Simulation summary

Q: What does hybrid DFT (HSE06) give for RbBa₂AcF₈ in I4̄m2, tetragonal?
A: The calculated minimum direct energy gap is 8.69 eV, the calculated band gap including spin-orbit coupling is 8.48 eV and the calculated minimum vertical band gap in the presence of SOC is 8.53 eV.